First-principles data

hexagonal CdTe, -1% isotropic strain within the (0001) plane / LDA / electron effective mass: 0.06 m0; vs expt.: unstrained CdTe (F-43m): electron mass = 0.11 m_e (density-of-states)
GeSi13 in R3m, -2% biaxial strain in the (0001) plane / GFN1-xTB (tight binding) (remark: doubtful: the gap is so narrow that the bands may be inverted) / electron effective mass: 0.33 m0
Ca2WMoO8 in C2, -2.4% uniaxial deformation along [010] / GGA-PBE (remark: doubtful) / electron effective mass: 4.98 m0
CdZnH2F2 in Cmmm / vdW-DF-C09 / electron effective mass: 0.33 m0